monoclinic ZrO2 in P21/c, monoclinic, hafnium–silicon defect pair (Hf_Zr–Si_Zr), charge -1, spin 1/2, about C1 symmetry, nucleus: O with 1 Si at 1.67 Å and 2 Zr at 2.12 to 2.20 Å, 1.67 Å from the atom with the most spin
functional: r2SCAN on HSE06 geometries
remark: in a test radical the isotropic part was over 25% off the all-electron value
isotropic ¹⁷O hyperfine coupling a: -52.1 MHz
axial ¹⁷O hyperfine coupling b (A∥ = a + 2b): -9.36 MHz

monoclinic HfO2 in P21/c, Lu on Hf's site next to Ta on Hf's site, charge -1, spin 1/2, about C1 symmetry, nucleus: O with 1 Hf at 2.00 Å, 1 Ta at 2.02 Å and 1 Lu at 2.25 Å, 2.02 Å from the atom with the most spin
functional: HSE06 hybrid DFT
isotropic ¹⁷O hyperfine coupling a: 4.71 MHz
axial ¹⁷O hyperfine coupling b (A∥ = a + 2b): -3.80 MHz
quadrupole coupling eQVzz/h of ¹⁷O: -1.89 MHz
field-gradient asymmetry η: 0.71
net spin on the atom (in its Voronoi cell): 0.039 electrons
net s spin on the atom (in its PAW sphere): -0.001 electrons